Computed values

Crystal	Space group	Functional	Remark	Formation energy [eV/atom]	expt.
monoclinic Sc-Nb-Pt-Ni compound Sc2NbPt6Ni3	C2/m, No. 12	SevenNet-l3i5 (machine-learned potential)	-	-0.80	-
tetragonal RuTaO4 (ruthenium tantalum oxide)	I41md, No. 109	r²SCAN	-	-2.22	-
trigonal YAgSe2 (yttrium silver selenide)	P-3m1, No. 164	DFT-LDA	-	-1.21	-
Ge4SnTe5	Immm	r2SCAN+SOC	doubtful: it includes the strain energy of another functional's geometry	-0.03	-
tetragonal Al2AsSb	P4/nmm, No. 129	DFT-LDA	doubtful: it includes the strain energy of another functional's geometry	0.02	-
trigonal LiCu3SSe	P3m1, No. 156	r2SCAN+SOC	-	-0.38	-
Nb7Cu	P4/mmm	MACE-MPA-0 (machine-learned potential)	-	0.04	-
orthorhombic Ag-Al compound AgAl5	Pmmm, No. 47	HSE	-	0.00	-
rhombohedral Ba-Ir-Ru compound BaIr2Ru	R3m, No. 160	GGA-PBEsol	-	0.18	-
monoclinic La2Se3 (lanthanum selenide)	C2/m, No. 12	HSE	doubtful: it includes the strain energy of another functional's geometry	-2.23	La2Se3 (I-43d): formation enthalpy = -933.5 kJ/mol
monoclinic AuGa2AlSb4 (gold gallium aluminum antimonide)	C2/m, No. 12	SCAN+rVV10	-	0.02	-
orthorhombic AgHSe	Aem2, No. 39	DFT-LDA	-	-0.03	-
trigonal Cu-In-Sn-Bi compound CuIn2SnBi	P3m1, No. 156	rVV10	-	0.09	-
rhombohedral Cu3AsSeS3	R3m, No. 160	GGA-PBEsol	-	-0.21	-
Zr8Pt2CuNi	I4/mmm	GGA-PBEsol	-	-0.45	-
Zr6Ta3IrRh2	Cmmm	GGA-PBEsol	-	-0.38	-
tetragonal Sc-Ti-Ir compound Sc3TiIr4	P4/mmm, No. 123	HSE	doubtful: it includes the strain energy of another functional's geometry	-1.16	-
Cu2STe	R3m	r²SCAN	-	-0.16	-
cubic MgCoSb (magnesium cobalt antimonide)	F-43m, No. 216	mBEEF	-	-0.20	-
trigonal ZnWF6 (zinc tungsten fluoride)	P312, No. 149	RPA@r2SCAN	doubtful: a missing or small moment may come from starting with too little spin, or none	-2.39	-
monoclinic CuNbO3 (copper niobium oxide)	C2/m, No. 12	GGA-PBEsol	-	-1.98	-
tetragonal LaIrGeN	P4/nmm, No. 129	HSE	-	-1.01	-
trigonal Ta4NbWC3 (tantalum niobium tungsten carbide)	P3m1, No. 156	GGA-PBEsol	-	-0.56	-
cubic SrCaAuSb (strontium calcium gold antimonide)	F-43m, No. 216	RPA@r2SCAN	-	-0.97	-